Calculated properties

| formula | space group | case | method | remark | result |
|---|---|---|---|---|---|
| (Y, Nb) co-doped SrHfO$_{3}$ perovskite (1 Y and 1 Nb on Hf sites per 8 f.u.) | - | lowest arrangement found, stress-free, space group P-1, pseudocubic axes a ≤ b ≤ c | r²SCAN+rVV10 | not checked against measurements | lattice constant a 4.081 Å; lattice constant b 4.089 Å; lattice constant c 4.090 Å; volume per formula unit 68.26 Å³; mean bond angle at the anions that join octahedra 156.5 degrees; largest deviation of a cell angle from 90° 0.3 degrees |
| o-hafnium oxide | Pca2$_{1}$, orthorhombic | K$_{\mathrm{i}}$ defect | r²SCAN with HSE06 band edges + a polaron self-interaction correction | the carriers may be the host's own; a lower state may be missing; such peaks were too low in GaN | emission peak if radiative (hole capture at charge 0) 3.44 eV |
| wet-etch step in which aqueous OH⁻ breaks the Ge-Si bond of the SiGe cluster model GeH(GeH$_{3}$)(SiH$_{3}$)-SiH$_{3}$ | - | 3 further explicit waters, etchant at 1 mol/L, direct path with no adduct | PBE0-D3(BJ)/SMD//B3LYP-D4 | this method missed its lab check; ωB97M-V's barriers for Ge and SiGe are far above those from measured etch rates | Gibbs energy barrier at 25 °C (largest rise from the reactants or any minimum reached first) 132.1 kJ/mol; log10 of the Eyring rate per bond in s⁻¹ (25 °C, 1 mol/L of etchant) -10.3 |
| beta-Si3N4 | P63/m | Ag on Si's site, net spin 3 μB at charge 0 and 2 μB at charge -1 | HSE06 | - | mass-weighted displacement ΔQ between the charge states (0/-1) 1.60 amu^½ Å; largest displacement of an atom between the charge states (0/-1) 0.12 Å |
| Σ15 (5-12)[11-2] symmetric tilt grain boundary in rock-salt TiN | - | - | RPBE | not checked against measurements | grain boundary energy 2.055 J/m² |
| a parallel bilayer of BN sliding from Ab Bc to Ab Ca stacking | - | under a vertical pressure of 1 GPa, sites lettered from the bottom, anions in capitals | rev-vdW-DF2 | the same calculation in r2SCAN+rVV10 missed its lab check; sensitive to the choice of valence shells | width of a shear domain wall (Frenkel-Kontorova model) 6.08 nm |
| gas-phase reaction [ZnMe(OtBu)]2 → 2 ZnMe(OtBu) | - | - | PBE0-D3(BJ) | not checked against measurements | dissociation enthalpy at 298 K 154.4 kJ/mol; reaction entropy at 298 K and 1 bar 192 J/(mol K) |
| hexagonal Ge (germanium) | P6$_{3}$/mmc, hexagonal | substitutional titanium atom occupying the germanium site at the (0001) stacking fault of type I3 (T2), charge 0 | PBEsol on rescaled r²SCAN geometries (VASP) | not checked against measurements | segregation energy (on the site nearest the fault plane, negative if bound) 0.097 eV; segregation energy (on the lowest site near the fault, negative if bound) 0.076 eV |
| bare Cu(111) | - | RuO4 adsorbed on a full inhibitor layer of hexafluoroacetylacetone (enol) (bound by Hhfac → C5HO2F6* + ½ H2; 2.7 per nm²), less one molecule per cell,, 1.48 nm² cell, gas at 10 Pa | transition-state theory on rev-vdW-DF2//r²SCAN+rVV10 | not checked against measurements; with estimated vibrations | log10 of the equilibrium fractional coverage by the intact molecule, ignoring reactions (250 °C) 0.0 |
| aqueous conversion of [Ca(H2PO4)(H2O)7]⁺ (dodecahedral, singlet, ligand bound by 1 phosphoryl O, protonated at phosphoryl O ×2) to [Ca(H2PO4)(H2O)5]⁺ (octahedral, singlet, ligand bound by 1 phosphoryl O, protonated at phosphoryl O ×2) | - | balanced by liquid water; ligand, in any protonation state: phosphate | LC-ωPBE-D3(BJ)/SMD//B3LYP-D4 with no outer waters | not checked against measurements | standard Gibbs energy change at 25 °C -8.9 kJ/mol |
| amorphous indium gallium oxide with an atomic In:Ga ratio of 1:5 | - | O atom (bonded to 2 In and 1 Ga; 3.09 Å from the defect) at interstitial H (charge -1; as H on metal; nearest metals Ga at 1.7 Å, In at 2.0 Å, Ga at 3.1 Å, Ga at 3.2 Å and Ga at 3.2 Å) | LAK on r²SCAN geometries | such values missed their lab check; a learned potential made the glass; usually not the lowest form at this charge; includes a lasting rearrangement of the glass | quadrupole coupling C_Q of ¹⁷O 4.99 MHz |
| F$_{2}$ adsorbed on an amorphous Al$_{2}$O$_{3}$ surface carrying 7.2 F per nm² | - | coverage 0.90 per nm², reacted: split into 2 × F (on Al), 1 F-F bond opened | ωB97M-V//r²SCAN+rVV10 | not checked against measurements; one small patch, and a learned potential made the glass; the surface is metastable, as it has a lower form; other products may be lower | reactive adsorption energy from the gas (negative if exothermic) -3.21 eV |